{"formula": "VMoNi8", "sg": "Pmmm", "xc": "r2SCAN", "ΔEf [eV per atom]": -0.02}
{"formula": "PbSe3", "sg": "P21/m", "xc": "HSE06", "remark": "doubtful: it includes the strain energy of another functional's geometry", "ΔEf [eV per atom]": -0.18}
{"formula": "SSe9Sn3Zr2", "sg": "P3m1", "xc": "PET-OMat-S+D3(BJ) (machine-learned potential)", "ΔEf [eV per atom]": -0.78}
{"formula": "Se6Sn2Ti", "sg": "P-31m", "xc": "rev-vdW-DF2", "ΔEf [eV per atom]": -0.54}
{"formula": "BaMn2PSb", "sg": "I4mm", "case": "spins ferromagnetic", "xc": "LDA", "remark": "doubtful: it includes the strain energy of another functional's geometry", "ΔEf [eV per atom]": -0.50}
{"formula": "Ti10Mn8FeNi", "sg": "I4/mmm", "xc": "MACE-MPA-0 (machine-learned potential)", "ΔEf [eV per atom]": -0.33}
{"formula": "CdCl6MnNa2", "sg": "R3", "xc": "PBEsol", "ΔEf [eV per atom]": -1.37}
{"formula": "chalcopyrite CuGaS2", "xc": "PBEsol", "ΔEf [eV per atom]": -0.62}
{"formula": "C18H10I2O2S2", "sg": "P21/c", "xc": "r²SCAN+D3(BJ)-ATM", "ΔEf [eV per atom]": -0.11}
{"formula": "LiRbS2Zn", "sg": "I-4m2", "xc": "AM05", "ΔEf [eV per atom]": -1.23}
{"formula": "AlSiTe3", "sg": "C2/m", "xc": "r²SCAN+D3(BJ)", "ΔEf [eV per atom]": -0.32}
{"formula": "SrCu2Ga2", "sg": "P4/nmm", "xc": "BEEF-vdW", "remark": "doubtful: it includes the strain energy of another functional's geometry", "ΔEf [eV per atom]": -0.28}